Calculated properties

Compound	Symmetry	Case	experimental value	Theory	Result
V₂O₃F	C2/m, No. 12	-	-	r2SCAN+U	formation energy per atom -2.67 eV atom⁻¹
α-trimanganese tetraoxide	-	-	density = 4.7 g/cm³ (hausmannite)	r2SCAN+U+rVV10	crystal density 4.85 g cm⁻³; ΔE vs. competing phases -55 meV per atom
Rb3OBr	Pm-3m	-	-	r2SCAN+rVV10	crystal density 3.66 g cm⁻³; ΔE vs. competing phases 20 meV per atom; cohesive energy 2.82 eV atom⁻¹
K2PbNi2(CN)4	Fmm2	no spin	-	r2SCAN	formation energy per atom -0.13 eV atom⁻¹